Simulation summary

[GGA-PBEsol] SnGe (F-43m), (110) surface, 11.0 Å film, hydrogen-capped: electron affinity = 4.15 eV
[r²SCAN] Ag2NiSn (P4/nmm, No. 129), neutral vacancy on the Ag sublattice (V_Ag) (13-fold site), periodic cell with 32 atoms: density of states within about 0.4 eV of the Fermi level = 0.455 states/eV per atom
[r²SCAN] delta-Ni2Al3: volume = 13.5 Å³ per atom
[PBEsol+D3(BJ)] PbCa2F6(10-10) (P-3m1, No. 164), 6.8 Å slab (remark: doubtful: it includes the strain energy of another functional's geometry): surface energy = 0.93 J/m²
[GGA-PBEsol] RuNiSi4 (C2/m, No. 12): lattice constant a = 12.43 Å, lattice constant b = 3.803 Å, lattice constant c = 6.944 Å, density = 5.529 g/cm³, mean distance to the nearest neighbour = 2.323 Å, β of the conventional cell = 95.12 °
[r²SCAN] CoNiSi2 (Pmn21), (010) surface, 10.3 Å film: work function = 5.03 eV
[GGA-PBE] AgCuF4 (P21/c): density of states within about 0.4 eV of the Fermi level = 0.558 states/eV per atom
[GGA-PBE] thortveitite-type In2Si2O7(110), 5.2 Å slab: surface energy = 0.83 J/m²
[GGA-PBEsol] L10 NiFe(110) (P4/mmm, No. 123), 7.0 Å slab: net moment = 1.72 μB per atom
[GGA-PBE] Cd8Zn3HgS2Se10 (P1, No. 1): energy of formation = -0.61 eV per atom
[GGA-PBE] In6PAs4Sb (R3, No. 146), Ge-on-As substitution (Ge_As) (site 2 of 2), 1-in-8 replacement: lattice constant a = 7.569 Å, lattice constant c = 21.70 Å, mean distance from the doped site to its 4 nearest neighbours = 2.642 Å, change in volume per atom = 0.116 %
[HSE] ZnBi2Se4, 2D sheet: calculated widest gap near the Fermi level = 1.338 eV, calculated gap between filled and empty levels = 1.338 eV
[GGA-PBEsol] MnP-type IrSi (Pnma), (100) surface, 11.1 Å film: density of states within about 0.2 eV of the Fermi level = 0.613 states/eV per atom
[AM05] ordered CdSe0.5S0.5(100) (Pmn21, No. 31), 6.4 Å slab: electron affinity = 3.78 eV
[PBE+D3(BJ)] β-BiI (C2/m, No. 12), S-on-I substitution (S_I) (site 2 of 2), 1-in-12 replacement (remark: doubtful): net spin moment of the cell = 0.183 μB, largest spin moment on one atom = 0.024 μB
[MACE-MPA-0+D3(BJ) (machine-learned potential)] AlNbO4 (Pnc2, No. 30): bulk modulus = 181 GPa